When Ga-site In neighboring Ga-site Ca (InGa–CaGa) in wurtzite GaN (P63mc, No. 186) (+1 charge state, spin-1, near-Cs symmetry) is calculated with DD-PBE0 on HSE06 geometries, the total spin population on the Ca atoms is 0.08 electrons, the total spin population on the Ga atoms is -0.04 electrons, the total spin population on the In atoms is 0.00 electrons and the total spin population on the N atoms is 1.96 electrons.